monoclinic HfO2(001) after amination, with bridge-bonded NH2 at 3.8 nm⁻² and bridge-bonded OH at 3.8 nm⁻², F atom (bonded to Hf of the surface; accepting an H bond from N; one of 2 alike) of reacted XeF2 (split into Xe (with no bond to the surface) and 2 × F (on Hf)), at a coverage of 0.95/nm² by r2SCAN+rVV10 (remark: the surface is metastable, as it has a lower form; other products may be lower) => F–Hf bond length to the surface 2.01 Å, H···A hydrogen-bond length (accepted from N) 2.00 Å, height along the surface normal, measured from the adsorbate-free slab's topmost heavy atom 0.3 Å